Task: estimate the r²SCAN result for Ba₂Sr₃LaCa₆ [I4mm].
Answer: formation energy per atom 0.06 eV/atom

Q: What does B1WC give for Cd₃ZnTe₄ [Pmm2]?
A: The calculated band gap E_g is 1.52 eV.

Task: estimate the PBEsol result for Cs₂CN₂ [C2/m].
Answer: reciprocal of the direction-averaged inverse hole effective mass 1.737 m0

Q: What does PET-OMat-S (machine-learned potential) give for In₃Al₂NSb₄ [R3m] (remark: without LO-TO splitting)?
A: The top zone-centre optical mode is 678 1/cm.